First-principles data

Task: estimate the r2SCAN result for LiVOF4 (space group P-1).
Answer: net magnetic moment μ 0.0 μB per atom

Q: What does PBE0 give for KSc(SO4)2 (space group C2/m)?
A: The calculated direct band gap is 7.29 eV and the volumetric mass density is 2.50 g/cm3.
Experiment gives it a density of 2.58 g/cm³ (monoclinic, KFe(SO4)2 type, X-ray density).